When Cu₃AgGa₂Al₂Te₈ in C2 (biaxial ε∥ = +0.8%, (001) plane) is calculated with PBEsol0, the calculated direct band gap is 1.541 eV.
We ran GW (G0W0 from r²SCAN) on C₂N₄O₄Se₃ in C2/c (in the C₂N₄O₄S₃ lattice) and found that its calculated direct band gap is 2.622 eV.